First-principles data

crystal; system; functional; remark; core-level Al 2p3/2 binding-energy shift (relative to the substrate's own line) [eV]
bare amorphous Al2O3 substrate; "surface Al atom (bonded to 3 O, and to C of the adsorbate; 0.1 Å below the adsorbate-free surface's top heavy atom) beside intact adsorbed GaMe3, at a coverage of 0.90/nm²"; PBEsol ΔSCF on r²SCAN+rVV10 geometries; "its lab check passed, but had no case like this; one small patch, and a learned potential made the glass; partly dissociated, with a bond stretched by over 18%; at best metastable, as a reacted form is lower"; -0.66
AlN(0001) with 75% F coverage relative to the top-layer Al sites; "surface Al atom (bonded to 3 N, and to F of the adsorbate; 1.8 Å below the adsorbate-free surface's top heavy atom; one of 2 alike) beside intact adsorbed WF6, at a coverage of 1.00/nm²"; HSE06 ΔSCF on r²SCAN+rVV10 geometries; "its lab check passed, but had no case like this; the slab has an unscreened polarization field; the slab's own field lowers the top's lines by roughly 0.55 eV against the substrate's; a bond of the surface opens"; 0.53